Calculated properties

hexagonal YNi₃Cu₂ in P6/mmm by MACE-MPA-0 (machine-learned potential) -> bulk modulus 124 GPa
hexagonal Y₄SnN₂S in P-6m2 by PBEsol -> volume 19 Å³ per atom
tetragonal GaRh₃ in I4/mmm by PET-OMAD-S (machine-learned potential) -> volume 14 Å³ per atom
rhombohedral Au in R-3m by HSE12s -> density of states within about 0.2 eV of the Fermi level 0.247 states/eV per atom, mean Fermi velocity 15.30 10⁵ m/s
monoclinic InGaS₂Se in Cm, under biaxial strain of +2.25% in the (001) plane, other dimensions fixed by DD-RSH-CAM -> calculated band gap 1.8 eV
triclinic Zr₃CuAu₂Ga₃Sn₃ in P-1 by HSE06 -> volume 19 Å³ per atom
monoclinic Rb₂H₂Te in C2/c by r2SCAN+D3(BJ)-ATM -> lowest optical phonon at the zone centre (negative if imaginary) -49.97 cm⁻¹, mean electronic relative permittivity 3.298, long-wavelength refractive index (mean over directions) 1.816
trigonal Ga₃N₂P in P31m by PBEsol -> volume 14 Å³ per atom
monoclinic BiRhI₆ in C2 by HSE06+D3(BJ) -> calculated band gap 1.8 eV
rhombohedral CaHfO₃ in R-3 by DD-RSH-CAM -> calculated smallest direct gap 8.198 eV
SnSiGe2 in Pmn21 by PBEsol -> highest zone-centre vibration of the computed cell 379.3 cm⁻¹, energy of mixing from SnGe3 and SnSi3 in the Pmn21 structure 6.152 meV/atom
tetragonal NiPdIn₂ in P4/mmm by PET-OMAD-S (machine-learned potential) -> transverse speed of sound in a polycrystal 1.892 km/s, elastic Debye temperature 251.2 K
hexagonal LiIBr₂ in P6₃/mmc, -1% axial strain in the [1-100] direction by r2SCAN -> volume 31 Å³ per atom
monoclinic Be₂ZnCdS₄ in Pm by r2SCAN -> volume 18 Å³ per atom
tetragonal LuOs₂Al₂B in P4/mmm by HSE06 -> energy of formation -0.6 eV per atom
rhombohedral Cd₂Zn₃Se₄Te in R3m, at the lattice parameters of Mg₂Zn₃Se₄Te by PBEsol -> lowest optical phonon at the zone centre (negative if imaginary) 18.61 cm⁻¹